Within transition-state theory on rev-vdW-DF2//r²SCAN+rVV10, the reaction RuO4 → RuO3* + O* at a full inhibitor layer of HCOOH (bound by HCOOH → CHO2* + ½ H2; 7.6 per nm²) on Ru(0001) (clean surface) (in-plane cell area 1.57 nm², pressure of the gas 10 Pa) (remark: not checked against measurements; from a constrained structure, not a true saddle; other bonds change too; the top may be a constrained point on the way into the layer; with estimated vibrations) is found to have a lg(k/s⁻¹) for the reaction starting from the adsorbed state, 250 °C of 0.3.
Within rev-vdW-DF2, adsorbed Ta(CH₃O)₂ on ε-TaN(101̄1) (N termination) is found to have a Bader charge on the adsorbate (net) of 0.56 e, a ΔΦ upon adsorption (1 adsorbate per 1.12 nm²) of -0.89 eV and a highest harmonic vibrational frequency of the adsorbate of 3020 cm-1.
Within r²SCAN+rVV10, the band of the bend of OH bonded to Hf and Si (one mode per cell) at the reacting site before the step O-HfCl3* + H2O → O-HfCl2(OH)* + HCl (earlier: HfCl4 binds at O-H and loses Cl as HCl) on α-cristobalite SiO₂(101) with a single-silanol density of 4.9 nm⁻² (lateral cell size 1.6 nm²) (remark: such values missed their lab check in r2SCAN+rVV10) is found to have a vibrational frequency in the harmonic approximation of 1136 cm-1 and an ω_harm (D in place of H) of 870 cm-1.
dissociative electron capture by gaseous RhF₂ to give RhF + F⁻ was studied in PBE0-D3(BJ)//ωB97X-D3(BJ) (remark: not checked against measurements), where its thermochemical onset at 0 K equals 1.18 eV.
SiMe3(NHSiMe3) adsorbed on fluorinated monoclinic HfO2(-111), with 18.3 F per nm² (undissociated, 0.76 molecules/nm²) was studied in r²SCAN+rVV10 (remark: not checked against measurements; the surface is metastable, as it has a lower form; a bond of the surface opens), where its adsorption energy E_ads (negative = exothermic) equals -0.73 eV.
Tetrakis(dimethylamido)hafnium adsorbed on a full inhibitor layer of isopropanol (bound by iPrOH → C3H7O* + ½ H2; 4.0 per nm²), less one molecule per cell, on W(110) (clean surface) (lateral cell area: 1.48 nm²) was studied in optB88-vdW//r²SCAN+rVV10 (remark: not checked against measurements), where its E_ads of the molecule (negative = bound) equals -0.87 eV.
Interstitial Ag in β-Si3N4 (space group P63/m) (in its lowest form at each charge) was studied in HSE (remark: not checked against measurements), where its charge-state -1 relaxation volume, Fermi level pinned to the valence band edge equals 5.1 Å³, its charge-state -1 relaxation volume, Fermi level pinned to the conduction band edge equals 2.9 Å³, its formation energy shift per percent of tensile biaxial (001) strain, q = -1, at EF = EV equals -143 meV/%, its lowest slope of formation energy vs. tensile strain among defect orientations, uniaxial stress along [100], charge -1, Fermi level at the valence band maximum equals -113 meV/% and its max. dE_f/dε over orientations (uniaxial stress ∥ [100], tensile ε > 0, q = -1, EF = E_VBM) equals 0 meV/%.
gaseous InH(OEt) (name: ethoxohydridoindium) was studied in binary-encounter-Bethe (BEB) theory on Hartree-Fock orbitals with an ωB97M-V threshold (remark: not checked against measurements), where its maximum total ionisation cross section by electron impact equals 11.4 Å² and its electron energy at the peak of the ionisation cross section equals 79 eV.